First-principles data

Formula	Symmetry	Theory	net magnetization [μB/atom]
Mn6NiAlC2	P4/mmm	GGA-PBE	0.99